Calculations on KNaCdSnS₄ (I-4, No. 82) with GGA-PBEsol yield a calculated maximum bandgap in the neighbourhood of the Fermi energy of 1.908 eV and a calculated HOMO-LUMO gap of 1.908 eV.
With r2SCAN+D3(BJ), we obtain for a Bi-for-Ti substitution in HfTiSe₃Te (P2₁/m, No. 11) (sublattice concentration 1/4) a length of lattice vector a of 6.589 Å, a unit-cell parameter b of 3.793 Å, a c of 12.38 Å, a ⟨dNN⟩ (dopant site, 6-fold coordination) of 2.813 Å and a change in cell volume per atom of 3.428 %.
With r²SCAN, we obtain for the (101) surface of Sc2NiAl4Si2 (I4/mmm) (7.8 Å film) a surface energy per unit area of 1.47 J m⁻².
With HSE, we obtain for the (001) face of YRe₄Si₂ (P4₂/mnm, No. 136) (slab thickness = 6.2 Å) a calculated bandgap energy of 0.00 eV.
Calculations on the (100) surface of Ti5AlSn2 (I4/mcm) (10.5 Å film) with r2SCAN+D3(BJ)-ATM yield a surface energy per unit area of 2.05 J m⁻².
Calculations on P substituting for Ge (site 6 of 7) in Sn8Ge7Si (P1) (1 in 14) with PET-OMat-S (machine-learned potential) yield a substitution energy E_sub of 0.33 eV.
With GGA-PBEsol, we obtain for In₆GaSn₂ (C2/m, No. 12) a cell volume per atom of 25.0 Å³ per atom.
With GGA-PBEsol, we obtain for a neutral Pt vacancy in ScTi2PtN (I4/mcm) (30-atom cell) a density of states N(E) averaged over approximately EF ± 0.4 eV of 0.656 states/eV per atom.